LaZn2Al2 in I4/mmm, neutral Zn-on-La antisite, 25-atom cell, from the pure elements by PET-OMat-S (machine-learned potential) -> defect formation enthalpy ΔHf 3.45 eV
Zr₂VCo₃ in R3̄m, #166, neutral v_Zr, 24-atom cell, from the pure elements by PET-OMat-S (machine-learned potential) -> defect formation enthalpy ΔHf 2.24 eV
RbCdGeAs₂ in P1̄, #2, neutral Xeᵢ, 40-atom cell, from the pure elements by r²SCAN -> defect formation enthalpy ΔHf 2.86 eV
Ti₃PtC₂ in P6₃/mmc, #194, neutral V_Pt, 48-atom cell, from the pure elements by PET-MAD-S 1.6 (machine-learned potential) -> defect formation enthalpy ΔHf 2.79 eV
TaMoS₂Se₂ in Pmc2₁, #26, neutral Se_S (next to 1 Mo and 2 Ta), 24-atom cell, from the pure elements by r²SCAN+SOC (remark: doubtful: it includes the strain energy of another functional's geometry) -> defect formation enthalpy ΔHf 0.49 eV
Cd3ZnS4 in Pm, neutral Cd vacancy (site 2 of 6), 32-atom cell, from the pure elements by r²SCAN+D4 (remark: doubtful: it includes the strain energy of another functional's geometry) -> defect formation enthalpy ΔHf 4.51 eV
In₇As₂Sb₅ in P1, #1, neutral Sbᵢ, 42-atom cell, from the pure elements by MACE-MPA-0 (machine-learned potential) -> defect formation enthalpy ΔHf 1.89 eV
CaNbSi2O7 in C2, neutral F interstitial, 33-atom cell, from the pure elements by r²SCAN+D3(BJ)-ATM (remark: doubtful: it includes the strain energy of another functional's geometry) -> defect formation enthalpy ΔHf -3.87 eV
Hf₅TiC₂N₄ in P3̄m1, #164, neutral V_Hf (site 2 of 3), 36-atom cell, from the pure elements by r²SCAN -> defect formation enthalpy ΔHf 2.00 eV
PdAu₅In₂ in Pbam, #55, neutral V_Au (site 3 of 3), 32-atom cell, from the pure elements by HSE (remark: doubtful: it includes the strain energy of another functional's geometry) -> defect formation enthalpy ΔHf 0.36 eV
Mg₃Cd₃S₂Te₄ in P1, #1, neutral Te_Cd (site 1 of 3), 36-atom cell, from the pure elements by HSE (remark: doubtful: it includes the strain energy of another functional's geometry) -> defect formation enthalpy ΔHf 2.66 eV
Sc₄InGaN₂ in P6̄m2, #187, neutral Ga_N, 32-atom cell, from the pure elements by HSE (remark: doubtful: it includes the strain energy of another functional's geometry) -> defect formation enthalpy ΔHf 6.90 eV